Computed values

binary-encounter-Bethe (BEB) theory on G0W0 levels//ωB97X-D3(BJ) gives gaseous SiMe3(OH) (name: hydroxytrimethylsilane) (remark: not checked against measurements) an E(σ<sub>max</sub>) for electron-impact ionization of 74 eV. PBEsol on HSE06 geometries gives the Au-Sb pair (Au<sub>Si</sub>–Sb<sub>Si</sub>) in Si (charge 0, spin 1, about C3v symmetry, nucleus: Si with 4 Si at 2.35 to 2.37 Å, 3.83 Å from the atom with the most spin, mean of 6 alike) (remark: the ground state is unsure; the isotropic part lacks core polarization) a ²⁹Si isotropic hf coupling (A<sub>xx</sub> + A<sub>yy</sub> + A<sub>zz</sub>)/3 of -6.99 MHz and a ²⁹Si anisotropic HFCC A<sub>aniso</sub> (A∥ = A<sub>iso</sub> + 2A_aniso) of -1.87 MHz. r²SCAN gives a vacant O site near the interface of SiO<sub>2</sub> on the (110) surface of Si<sub>0.75</sub>Ge<sub>0.25</sub> strained to Si (0.1 Å into the Si0.75Ge0.25 from interface 1, total charge +1, reaction: Si-H-Si → Si-Si + H on a nearby anion) (remark: one path at one site in one model; not checked against measurements) a forward activation energy of 1.87 eV. TASK on r²SCAN geometries predicts that ZnTe (F-43m) at 6.25% As occupancy of the Te site (1.1×10²¹ As atoms per cm³) (periodically arranged neutral impurities, cell dimensions from r2SCAN+rVV10 for the undoped crystal, no spin-orbit interaction) (remark: not checked against measurements) has a Fermi level position below the valence band maximum of 0.235 eV and an ε<sub>c</sub> − ε<sub>F</sub> of 2.762 eV. rev-vdW-DF2 gives Al(CH<sub>3</sub>)<sub>3</sub>Cl on Ni(111) (remark: a bond is so stretched that an adsorbate may be little more than its pieces) a d(Al_ads–Ni_surf), shortest of 2.35 angstrom, a d(C_ads–Ni_surf), shortest of 2.06 angstrom, a d(H_ads–Ni_surf), shortest of 1.74 angstrom, a d(Cl_ads–Ni_surf), shortest of 2.38 angstrom, an intra-adsorbate C–H bond length of 1.16 angstrom and an intra-adsorbate Al–C bond length of 1.96 angstrom. r²SCAN predicts that Rh impurity at the Σ5 (310)[001] symmetric tilt grain boundary in face-centered cubic Cu (solute concentration at the boundary of 1 atom/0.81 nm²) (remark: this method missed its lab check) has an E<sub>seg</sub>,min (from a bulk Cu substitutional site, negative if bound) of -0.26 eV. r²SCAN predicts that an O atom (of a hydroxyl; neighbours In at 2.19 Å (which has 6 O), In at 2.23 Å (5 O), In at 2.23 Å (5 O); H at 0.986 Å; 0.99 Å from the defect) at interstitial H (charge +1; as a hydroxyl; nearest metals Zn at 2.3 Å, In at 2.6 Å, In at 2.7 Å, In at 2.7 Å and In at 2.8 Å) in amorphous In-Zn-O with In:Zn = 2:1 (remark: such values missed their lab check; a learned potential made the glass; the structure isn't a minimum in HSE06) has a ¹⁷O NMR quadrupolar coupling parameter C_Q of -5.19 MHz and an asymmetry parameter η of the electric field gradient tensor of 0.60. DD-PBE0 on HSE06 geometries predicts that Hg on Hf's site in monoclinic HfO2 [P21/c] (charge -1, spin 1/2, about C1 symmetry, nucleus: O with 3 Hf at 2.14 to 2.21 Å and 1 Hg at 2.21 Å, 4.36 Å from the atom with the most spin) has an isotropic ¹⁷O hyperfine constant A<sub>iso</sub> of -27.6 MHz, a ¹⁷O dipolar hyperfine coupling T (A∥ = a<sub>iso</sub> + 2T) of -15.6 MHz, a ¹⁷O quadrupolar coupling constant C<sub>Q</sub> of -3.14 MHz and a net spin within the atom's Voronoi cell of 0.091 electrons. transition-state theory with Eckart tunneling on PBE0-D3(BJ)//ωB97X-D3(BJ) predicts that the gas-phase oxidative addition Pt(CH3)2(CO) + SiH2Cl2 → Pt(SiH2Cl)(CH3)2Cl(CO) (remark: the same calculation in ωB97M-V missed its lab check on rates; overstated, as the saddle lies below the reactants; may be far slower at low pressure) has a log10 rate constant (cm3 molecule-1 s-1, 100 °C, high-P limit) of -13.0, a log10 rate constant (cm3 molecule-1 s-1, 200 °C, high-P limit) of -13.5, a log10 rate constant (cm3 molecule-1 s-1, 300 °C, high-P limit) of -13.9 and a log10 rate constant (cm3 molecule-1 s-1, 400 °C, high-P limit) of -14.1. RPBE predicts that vacancy-mediated diffusion of substitutional Cl paired with a vacancy on the Ir sublattice along the Σ3 (111)[1-10] symmetric tilt boundary of CsCl-type IrAl (remark: not checked against measurements) has a defect segregation energy, E<sub>seg</sub>, from the IrAl bulk to the boundary (negative for attraction) of -2.60 eV. r²SCAN+rVV10 with PBEsol's Born charges and ε∞ predicts that the Ruddlesden-Popper phase Sr<sub>4</sub>Ti<sub>3</sub>O<sub>10</sub> with 1 K-for-Sr and 1 Ta-for-Ti substitutions per 2 formula units (lowest-energy configuration located, stress-free, space-group symmetry C2, ideal Ruddlesden-Popper axes with a ≤ b, clamped single domain at 0 K) (remark: this method missed its lab check) has an effective dielectric constant along the b axis over a ±1 MV/cm field range of 93.3, an induced polarization ΔP along b at E = 1 MV/cm of 8.17 μC/cm2 and a dielectric energy density at an applied field of 1 MV/cm in the b direction of 3.89 J/cm³. r²SCAN gives an In atom (with a share of the trapped electrons; neighbours O at 2.13, 2.36, 2.37 and 2.41 Å; nearest metal Zn at 3.17 Å; 2.02 Å from the defect) at an O vacancy (charge 0; the missing O was bonded to 2 In and 1 Zn; nearest metals In at 2.0 Å, Zn at 2.3 Å, In at 2.6 Å, Zn at 2.6 Å and In at 3.0 Å) in amorphous InGaZnO_x (In/Ga/Zn molar ratio 2/1/3) (remark: a learned potential made the glass; it may ionize in a larger cell) an excess s-electron population in the atomic sphere over that of the same atom in the absence of the defect of 0.19.